* AgPtAsO6 (P-31c): r2SCAN meta-GGA mean Ag spin magnetic moment including the spin polarization it induces 0.94 μ_B
* Bi2NiInO6 (Pc): r2SCAN meta-GGA mean Ni spin magnetic moment including the spin polarization it induces 1.99 μ_B
* LaFeCoSi2 (I-4m2): r2SCAN meta-GGA mean Fe spin magnetic moment including the spin polarization it induces 1.34 μ_B, mean Co spin magnetic moment including the spin polarization it induces 0.86 μ_B
* monoclinic VTi2O5 (C2/c): r2SCAN+U mean V spin magnetic moment including the spin polarization it induces 3 μ_B
* MnAsS (Pmn21): r2SCAN meta-GGA mean Mn spin magnetic moment including the spin polarization it induces 3.8 μ_B
* monoclinic PdAgF4 (P2_1/c): r2SCAN meta-GGA mean Pd spin magnetic moment including the spin polarization it induces 1 μ_B
* monoclinic MnSrF5 (C2/c): r2SCAN+U mean Mn spin magnetic moment including the spin polarization it induces 4 μ_B
* orthorhombic ZnGdKTe3 (Cmcm): r2SCAN+rVV10 mean Gd spin magnetic moment including the spin polarization it induces 7 μ_B
* monoclinic Co2Rb3F9 (C2): r2SCAN+U mean Co spin magnetic moment including the spin polarization it induces 4 μ_B
* cubic Cr4NiZnS8 (F-43m): r2SCAN meta-GGA mean Ni spin magnetic moment including the spin polarization it induces 1.67 μ_B, mean Cr spin magnetic moment including the spin polarization it induces 2.92 μ_B
* trigonal VCuRb2Br6 (P-3m1): r2SCAN meta-GGA mean V spin magnetic moment including the spin polarization it induces 2 μ_B
* Ba2LuIrO6 (Fm-3m): r2SCAN meta-GGA mean Ir spin magnetic moment including the spin polarization it induces 1.98 μ_B